Computed values

ZrTiCo2 (P4/mmm), P4/mmm order with 33% unlike pairs | PBEsol+DMFT | maximum equal-time d-shell moment: 1.612 μB
Rb3RhO4 (I4/mmm) | PBEsol+DMFT | maximum equal-time d-shell moment: 1.442 μB